In-Zn-O in the amorphous phase (In:Zn at. ratio 1:1), Zn atom (bonded to 4 O; 2.96 Å from the defect) at interstitial H (charge +1; as a hydroxyl; nearest metals Zn at 2.3 Å, Zn at 2.3 Å, Zn at 2.6 Å, Zn at 2.9 Å and In at 3.0 Å) / HSE06 on r²SCAN geometries (remark: such values missed their lab check; a learned potential made the glass) / quadrupole coupling C_Q of ⁶⁷Zn 22.5 MHz